Simulation summary

At the DFT-r2SCAN level, La2Ga2Te2SeS in Pm, #6 shows a volume of 27 Å³ per atom.

According to DFT-PBEsol, BaSrMg5Ag5 in Pmmm, #47 has a volume of 23 Å³ per atom.

At the DFT-PBEsol level, LaFeSi in P4/nmm shows a volume of 19 Å³ per atom.

According to optPBE-vdW, SrAg4Zn in P-6m2, #187 has a volume of 22 Å³ per atom.